{"formula": "CrP4", "case": "(001) surface slab, about 11 Å thick, with Sb for the outermost P", "xc": "HSE06", "calculated band gap [eV]": 0.0}
{"formula": "CsMgI3", "sg": "P63/mmc", "case": "(10-10) surface, 7.0 Å film", "xc": "LDA", "calculated band gap [eV]": 3.5, "expt.": "bulk CsMgI3 (CsNiCl3 type, P63/mmc): band gap = 4.8 eV (approximate value)"}
{"formula": "CdSbSe2I", "sg": "C2/m", "case": "(110) face, 7.9 Å film", "xc": "HISS+SOC", "calculated band gap [eV]": 2.7}
{"formula": "Ga4InP4As", "sg": "Cm", "case": "(010) face, 7.9 Å film", "xc": "PBEsol", "calculated band gap [eV]": 1.1}
{"formula": "La3Sb", "sg": "Pm-3m", "case": "(311) face, 8.9 Å film", "xc": "HISS", "calculated band gap [eV]": 0.0}
{"formula": "Au3Ag8", "case": "(100) film, about 9 Å thick ({510} on the underlying cubic axes), with Pd for the outermost Ag", "xc": "PBEsol", "calculated band gap [eV]": 0.0}
{"formula": "Co2CaSi2N", "sg": "I4/mmm", "case": "(100) face, 5.5 Å film", "xc": "r2SCAN+rVV10", "calculated band gap [eV]": 0.0}
{"formula": "Y4N3", "sg": "R-3m", "xc": "r2SCAN", "calculated band gap [eV]": 0.0}
{"formula": "IrMoZrHf", "sg": "F-43m", "xc": "TASK", "calculated band gap [eV]": 0.0}
{"formula": "RuCo2PtAl4", "sg": "R-3m", "case": "(11-20) surface, 10.3 Å film", "xc": "HSE06", "calculated band gap [eV]": 0.0}
{"formula": "InGa2As3", "sg": "C2221", "xc": "HISS", "calculated band gap [eV]": 1.2}
{"formula": "MgSnO2", "sg": "Pmm2", "xc": "HISS", "calculated band gap [eV]": 2.0}
{"formula": "MoScO4F", "sg": "C2/m", "xc": "LDA", "calculated band gap [eV]": 3.7}
{"formula": "GeSbTe3", "sg": "R3m", "case": "sheet, 3 layers", "xc": "HSE06", "calculated band gap [eV]": 0.0}
{"formula": "In3GaPSb3", "sg": "R3m", "case": "(11-20) surface, 11.1 Å film", "xc": "HISS", "calculated band gap [eV]": 1.4}
{"formula": "Zn2CdS3", "sg": "P31m", "xc": "BLYP+D3", "calculated band gap [eV]": 1.8}
{"formula": "ZnCo2Ge", "sg": "P4/mmm", "case": "(110) face, 6.0 Å film", "xc": "HISS", "calculated band gap [eV]": 0.0}
{"formula": "Ta2BaO6", "sg": "P-31m", "case": "(11-20) face, 8.0 Å film", "xc": "r2SCAN", "calculated band gap [eV]": 4.5, "expt.": "bulk Ta2BaO6 (orthorhombic): band gap = 4.1 eV"}
{"formula": "Bi2Li2SeS", "sg": "Pm", "xc": "HSE06", "calculated band gap [eV]": 0.0}
{"formula": "Y6C3Br4Cl2", "sg": "P-1", "xc": "HSE06+D3", "calculated band gap [eV]": 1.7}
{"formula": "RbScS2", "case": "(11-20) film, about 10 Å thick, with Cs for the outermost Rb", "xc": "HISS", "calculated band gap [eV]": 3.2}
{"formula": "Co2Cu2Ag3Al", "sg": "P4mm", "xc": "PBEsol+DMFT", "calculated band gap [eV]": 0.0}
{"formula": "MgSO4", "sg": "I41/amd", "case": "(110) surface, 11.6 Å film", "xc": "HISS", "calculated band gap [eV]": 8.2}
{"formula": "TaFeTe3", "sg": "P2_1/m", "xc": "HSE06+D3(BJ)", "calculated band gap [eV]": 0.0}
{"formula": "VCsCl6", "sg": "F-43m", "case": "(110) face, 17.7 Å film", "xc": "PBEsol", "calculated band gap [eV]": 0.9}
{"formula": "RbCsF4", "sg": "Cmmm", "xc": "HSE06", "calculated band gap [eV]": 0.0}
{"formula": "Ga2V2Nb", "case": "(001) surface slab, about 10 Å thick ({110} on the underlying tetragonal axes), with W for the outermost V", "xc": "r2SCAN", "calculated band gap [eV]": 0.0}
{"formula": "Bi2Si3S9", "sg": "P63/m", "xc": "LDA", "calculated band gap [eV]": 1.7}
{"formula": "InNi2U", "sg": "Fm-3m", "xc": "HSE06", "calculated band gap [eV]": 0.0, "expt.": "band gap = 0 eV (MnCu2Al type, a metal, no gap)"}
{"formula": "PdRh", "sg": "P-3m1", "case": "(0001) face, 8.9 Å film", "xc": "LDA", "calculated band gap [eV]": 0.0}
{"formula": "HfFe2F8", "sg": "I-42m", "case": "(110) face, 10.4 Å film", "xc": "HSE06", "calculated band gap [eV]": 3.7}
{"formula": "RhPt3", "sg": "I4/mmm", "case": "(100) surface, 7.8 Å film", "xc": "WC", "calculated band gap [eV]": 0.0}